First-principles data

Crystal, Case, Theory, pre-kick Br-Hf surface-attachment bond length [Å], Initial Bader charge of the Br recoil atom [e], Mean partial charge from Bader analysis on the hafnium attached to it before momentum transfer [e]
"reconstructed bare m-HfO2 (001), with O swapped for 2 Br at 0.9 nm⁻²", "recoil ejection of Br from the surface, outermost Br atom with 1 Br-Hf bond to the surface, recoil along the outward surface normal, 1.06 nm² cell, 0 K", DFT (r2SCAN), 2.53, -0.62, 2.47